First-principles data

We ran DFT-HSE06 on fluorine substituting for oxygen (F<sub>O</sub>) in m-HfO<sub>2</sub> (3-coordinate O site, mean O–Hf bond length 2.08 Å, spin-only moments 0 μB (charge +1) and 1 μB (charge 0)) (remark: the host also self-traps holes; such energies were too low in their lab check) and found that its classical (Franck-Condon) emission energy for radiative hole capture at charge 0 is 4.52 eV.
When nitrogen at an interstitial site (N<sub>i</sub>) in InGaZnO<sub>4</sub> (P2/m) (ordered-cation model, N↑ − N↓ equivalent to 1 μB at q = +2 and 2 μB at q = +1, q = +2 not in its lowest-energy configuration but a metastable one) is calculated with DD-r2SCAN (remark: one charge is never the lowest (negative U); such values missed their lab check), the photon energy of vertical emission on electron capture at charge +2, if radiative is 1.00 eV and the vertical photoionization energy for hole emission from charge state +2 is 3.09 eV.
We ran DFT-r2SCAN on molybdenum at an interstitial site (Mo<sub>i</sub>) in wurtzite GaN (P6<sub>3</sub>mc) (M<sub>tot</sub> = 0 μ_B at q = +4, M<sub>tot</sub> = 1 μ_B at q = +3, metastable state at q = +3) (remark: a lower electronic state was found; such energies were too low in their lab check) and found that its photon energy of vertical emission on electron capture at charge +4, if radiative is 0.97 eV and its vertical photoionization energy for hole emission from charge state +4 is 1.40 eV.
We ran DFT-HSE06 on Au on Si's site next to Te on Si's site in diamond cubic Si (Fd-3m) (net spin 1 μB at charge 0 and 0 μB at charge -1) (remark: such energies were too low in their lab check) and found that its photon energy of vertical emission on electron capture at charge 0, if radiative is 0.08 eV, its vertical optical ionization energy, electron to the conduction band, initial charge state -1 is 0.37 eV, its classical (Franck-Condon) emission energy for radiative hole capture at charge -1 is 0.77 eV and its vertical photoionization energy for hole emission from charge state 0 is 1.06 eV.
We ran HISS on Si on N's site next to a vacancy of N in β-Si3N4 (P63/m) (on the N site with 3 Si neighbours at a mean 1.74 Å and the N site with 3 Si neighbours at a mean 1.74 Å, net spin 1 μB at charge -1 and 0 μB at charge -2) (remark: one charge is never the lowest (negative U); such values missed their lab check) and found that its photon energy of vertical emission on electron capture at charge -1, if radiative is 1.59 eV, its vertical optical ionization energy, electron to the conduction band, initial charge state -2 is 3.23 eV, its classical (Franck-Condon) emission energy for radiative hole capture at charge -2 is 3.40 eV and its vertical photoionization energy for hole emission from charge state -1 is 5.04 eV.
When interstitial C in α-quartz SiO2 (P3221) (net spin 0 μB at charge 0 and 1 μB at charge -1) is calculated with DFT-HSE06 (remark: such energies were too low in their lab check), the photon energy of vertical emission on electron capture at charge 0, if radiative is 0.47 eV, the vertical optical ionization energy, electron to the conduction band, initial charge state -1 is 4.36 eV, the classical (Franck-Condon) emission energy for radiative hole capture at charge -1 is 3.46 eV and the vertical photoionization energy for hole emission from charge state 0 is 7.35 eV.
When hydrogen at an interstitial site (H<sub>i</sub>) in zinc-blende Si<sub>0.5</sub>Ge<sub>0.5</sub> (ordered alloy, total magnetic moment 0 μB for q = +1 and 1 μB for q = 0, metastable configuration for q = 0) is calculated with DFT-r2SCAN (remark: one charge is never the lowest (negative U); such energies were too low in their lab check), the photon energy of vertical emission on electron capture at charge +1, if radiative is 0.16 eV, the vertical optical ionization energy, electron to the conduction band, initial charge state 0 is 0.26 eV, the classical (Franck-Condon) emission energy for radiative hole capture at charge 0 is 0.51 eV and the vertical photoionization energy for hole emission from charge state +1 is 0.61 eV.
When molybdenum substituting for zirconium (Mo<sub>Zr</sub>) in baddeleyite (ZrO<sub>2</sub>) (net spin moment: 0 μB for charge +2, 1 μB for charge +1) is calculated with DFT-r2SCAN (remark: such energies were too low in their lab check), the photon energy of vertical emission on electron capture at charge +2, if radiative is 1.70 eV and the vertical optical ionization energy, electron to the conduction band, initial charge state +1 is 3.34 eV.